First-principles data

compound & theory & remark & result \\
\hline
WC-ended W2C(110) (ζ-Fe2N structure) with a Pt(111) overlayer & r2SCAN+rVV10 & this method failed its lab check & ideal work of separation (W_sep) 4.65 J/m²; effective work of adhesion min(W_sep, 2γ_metal) 4.20 J/m²; Young contact angle θ_Y 0 degrees \\
cubic SiGe(110) covered by cubic GaP(110) & r2SCAN+rVV10 & - & separation work 2.57 J/m²; minimum distance across the interface 2.28 Å; dipole at the interface -0.14 eV \\
Pmn21 WTe2(001) on P-3m1 Nd2O2S(01-11) & r2SCAN+rVV10 & this method failed a lab check: work of separation & separation work 0.36 J/m² \\
rhombohedral CaPdF6(11-20) covered by rhombohedral KLaTe2(01-12) & r2SCAN+rVV10 & - & separation work 2.89 J/m²; minimum interfacial distance 2.21 Å; interfacial dipole energy -1.62 eV \\
cubic InAs(100) covered by cubic ScAl3(100) & r2SCAN+rVV10 & this method failed a lab check: work of separation & separation work 1.33 J/m² \\
F-43m ZnSe(110) on P-4m2 AlInAs2(100) [zincblende (110)] & r2SCAN+rVV10 & - & separation work 1.43 J/m²; minimum distance across the interface 2.41 Å; dipole at the interface -0.17 eV \\
tetragonal AlInP2(100) [zincblende (110)] covered by cubic ZnSe(110), coincidence cell 3 & r2SCAN+rVV10 & - & separation work 0.66 J/m²; minimum distance across the interface 2.31 Å; dipole at the interface -0.21 eV \\
tetragonal NbRu(101) covered by cubic MgAg(100) & r2SCAN+rVV10 & - & separation work 2.64 J/m²; minimum interfacial distance 2.72 Å; work function of MgAg minus that of NbRu -0.33 eV \\
P-3m1 Pr2O3(0001) on P63mc ZnS(0001)A [4H polytype] & r2SCAN+rVV10 & - & separation work 0.97 J/m²; minimum interfacial distance 2.01 Å; interfacial dipole energy -1.56 eV \\
monoclinic Cu6Sn5(001) covered by tetragonal WSi2(101) & r2SCAN+rVV10 & - & separation work 2.20 J/m²; minimum interfacial distance 2.34 Å; work function of WSi2 minus that of Cu6Sn5 0.65 eV \\
hexagonal WN(10-10) covered by tetragonal Hf2Si(001) & r2SCAN+rVV10 & - & separation work 4.39 J/m²; minimum interfacial distance 2.16 Å; work function of Hf2Si minus that of WN -0.64 eV \\
orthorhombic ZrO2(100) covered by cubic YRh2(100) & r2SCAN+rVV10 & this method failed a lab check: work of separation & separation work 2.14 J/m² \\
Fm-3m ScAs(100) on P-3m1 Cs2PtC2(10-10) & r2SCAN+rVV10 & this method failed a lab check: work of separation & separation work 0.38 J/m² \\
Na(110) on WB(112) (α-MoB structure) & r2SCAN+rVV10 & - & ideal work of separation (W_sep) 1.38 J/m²; effective work of adhesion min(W_sep, 2γ_metal) 0.53 J/m²; Young contact angle θ_Y 0 degrees; equilibrium interfacial distance d_0 2.30 Å \\
cubic ZrO2(110) covered by cubic Lu2Sn2O7(110) & r2SCAN+rVV10 & - & separation work 2.02 J/m²; minimum interfacial distance 2.05 Å; interfacial dipole energy 0.36 eV \\
cubic BeSe(110) covered by orthorhombic YF3(010) & r2SCAN+rVV10 & - & separation work 0.54 J/m²; minimum interfacial distance 1.55 Å; interfacial dipole energy -1.41 eV \\